Simulation summary

HSE06 gives Ga1 S1 Si1 [R-3m] (fixed GaGeS cell) a calculated band gap of 1.43 eV.
PBEsol gives Ca4Au [Pm-3m] an electron-phonon coupling constant λ of 0.186 and an electrons' mean free path at 300 K of 15.36 nm.